Q: What does B3LYP-D4/C-PCM give for the first TS of Si-N bond scission by H3PO4 in aqueous solution (Si(NH2)2(OH)-NH2 cluster model of silicon nitride) (3 further explicit waters, etchant at 1 mol/L, associative path; at this point: Si-O forms and H transfer)?
A: The Si-N bond distance (bond to the leaving group) is 1.687 angstrom, the imag. freq. (abs. value) is 107 cm^-1, the internuclear distance of the nascent Si–O bond is 2.434 angstrom and the forming bond–leaving group bond angle is 80 °.

Q: What does PBEsol + Boltzmann transport with a constant mean free path give for orthorhombic niobium boride Nb5B6 (Cmmm, no. 65) (r2SCAN structure, axes a < c < b) (remark: not checked against measurements)?
A: The relative resistivity change in a transverse magnetic field (orbital effect, averaged over three axes, B times mean free path of 100 T nm) is 2.2 %, the relative resistivity change in a transverse magnetic field (orbital effect, averaged over three axes, B times mean free path of 1000 T nm) is 53 %, the orbital magnetoresistance with field parallel to current (average of three axes, B times mean free path = 100 T nm) is 0.96 % and the orbital magnetoresistance with field parallel to current (average of three axes, B times mean free path = 1000 T nm) is 16 %.